{"compound": "tetragonal Zn2NiRh4Hf", "space_group": "P4/mmm", "system": "neutral missing Zn atom (site 2 of 2), 32-atom simulation cell, with respect to the elemental phases", "method": "PET-OMat-S (machine-learned potential)", "formation energy [eV]": 2.71}
{"compound": "cubic Co7Ir", "space_group": "Fm-3m", "system": "neutral missing Co atom (next to 12 Co), 32-atom simulation cell, Ir-rich chemical potentials", "method": "r2SCAN", "formation energy [eV]": 1.58}
{"compound": "AlB3P4", "space_group": "R3m", "system": "neutral B vacancy (site 2 of 3), 32-atom cell, from the pure elements", "method": "r²SCAN+D3(BJ)", "formation energy [eV]": 3.75}
{"compound": "rhombohedral Zr4ScSe8", "space_group": "R-3m", "system": "neutral missing Zr atom (site 1 of 2), 26-atom simulation cell, with respect to the elemental phases", "method": "optB88-vdW", "remark": "doubtful: it includes the strain energy of another functional's geometry", "formation energy [eV]": 1.99}
{"compound": "monoclinic Au2Sr2Sb", "space_group": "C2/m", "system": "neutral Sb antisite on the Au site, 30-atom simulation cell, with respect to the elemental phases", "method": "PET-OMAD-S (machine-learned potential)", "formation energy [eV]": -0.01}
{"compound": "monoclinic Al6Ni3NbTa2", "space_group": "Cm", "system": "neutral missing Ta atom (next to 7 Al, 5 Ni and 2 Ta), 36-atom simulation cell, with respect to the elemental phases", "method": "vdW-DF2", "remark": "doubtful: it includes the strain energy of another functional's geometry", "formation energy [eV]": 0.45}
{"compound": "rhombohedral Ti2Si2MoC5", "space_group": "R3m", "system": "neutral Ti antisite on the Si site (site 2 of 2), 40-atom simulation cell, with respect to the elemental phases", "method": "mBEEF", "remark": "doubtful: it includes the strain energy of another functional's geometry", "formation energy [eV]": -0.06}
{"compound": "Sc8P3Te3S", "space_group": "R-3m", "system": "neutral Te-on-Sc antisite (5-fold site), 30-atom cell, from the pure elements", "method": "SCAN+rVV10", "remark": "doubtful: it includes the strain energy of another functional's geometry", "formation energy [eV]": -1.11}